Simulation summary

* hexagonal Ge3N8Si3 (P-6, hexagonal): MS2 (remark: doubtful) directional harmonic mean hole mass ⟨1/m_h*⟩⁻¹ 5.093 m0
* rhombohedral Al4InN5 (R-3m, rhombohedral): PET-OMat-S (machine-learned potential) compression modulus 218 GPa
* tetragonal O2SeSrW (P4/mmm, tetragonal): r2SCAN DOS near E_F (about ±0.2 eV) 0.515 states/eV per atom
* rhombohedral AlBi2O6Ti (R-3, rhombohedral), biaxially strained by +2.4% in the (0001) plane: LDA calculated VBM–CBM gap 0.00 eV
* monoclinic GePd2Si (P21, monoclinic): PBE mass per unit volume 8.274 g/cm^3, average nearest-neighbor distance 2.504 Å, cell parameter a 4.971 Å, cell parameter along the b axis 4.734 Å, lattice constant c 5.381 Å, cell angle beta (conventional cell) 96.27 degrees
* rhombohedral PbSi2Sn2 (R3m, rhombohedral): PBEsol volume 29.5 Å^3/atom
* cubic HfTe2 (Fd-3m, cubic): r2SCAN (remark: without LO-TO splitting) highest Γ-point phonon frequency 170 cm⁻¹
* cubic KNbO3: HSE06 calculated VBM–CBM gap 2.76 eV
* orthorhombic Cl4N4SnTi3 (Cmm2, orthorhombic): PET-OMat-S+D3(BJ) (machine-learned potential) G_H 28.69 GPa, E_VRH 71.00 GPa
* tetragonal F2InN2Ta (P-4m2, tetragonal): SevenNet-0 (machine-learned potential) heat of formation -1.30 eV/atom
* Eu2SrCo6P6 (Immm): PBE+U cell parameter a 3.772 Å, cell parameter along the b axis 11.32 Å, lattice constant c 11.49 Å
* CoNiSi2 (Pmc21): r2SCAN DOS near E_F (about ±0.2 eV) 0.306 states/eV per atom